First-principles data

N-on-O substitutional defect near the amorphous Al<sub>2</sub>O<sub>3</sub>/amorphous In<sub>3</sub>GaZn<sub>2</sub>O<sub>8</sub> heterointerface (z = 0.1 Å into a-In<sub>3</sub>GaZn<sub>2</sub>O<sub>8</sub> (z = 0 at interface 1), bonding neighbors: 1 Al, 1 Ga, 1 In) was studied in HSE06 (remark: one site in one model), where its net spin moment (charge state -1) equals 0.00 μB, its length of the N atom's shortest bond, to Ga (charge state -1) equals 1.866 Å and its intrinsic atomic orbital (IAO) charge of the N atom (charge state -1) equals -0.97 e.
Within r²SCAN+rVV10, zinc blende GaN with Cr on 16.7% of the cation sites (stress-free, one quasi-random Ga40Cr8N48 cell) is found to have an effective coordination number of Ga of 4.0, a mean bond length of Ga of 1.945 Å, an effective coordination number of Cr of 4.0, a mean bond length of Cr of 1.950 Å, an effective coordination number of N of 4.0 and a mean bond length of N of 1.946 Å.
The reaction O-Ti(OiPr)3* + H2O → O-Ti(OH)(OiPr)2* + iPrOH (co-reactant's ligand exchange; following O-H* + Ti(OiPr)4 → O-Ti(OiPr)3* + iPrOH; the grafted Ti is bonded to one O and two OH of the surface) on hydroxylated Al<sub>2</sub>O<sub>3</sub>(0001) of the α phase, with 15.3 bridging OH groups per nm² (lateral cell size 1.37 nm²) was studied in HSE06-D3(BJ)//r²SCAN+rVV10 (remark: not checked against measurements), where its adsorption energy before reaction (negative if bound) equals -0.71 eV, its reaction energy (from the separated reactants to the separated products) equals 0.35 eV, its reaction energy (from the separated reactants to the separated products, at the best site found) equals 0.27 eV, its reaction energy (from the separated reactants to the adsorbed products, before desorption) equals -0.31 eV and its desorption energy of the gaseous product equals 0.65 eV.
Sr<sub>Ga</sub> in zinc-blende gallium antimonide in F-43m, No. 216 was studied in r²SCAN+rVV10 with HSE06 band edges (remark: an unsure finite-size correction; a charge may not be stable; this method missed its lab check on levels), where its zero phonon line (electron capture at charge 0) equals 0.66 eV.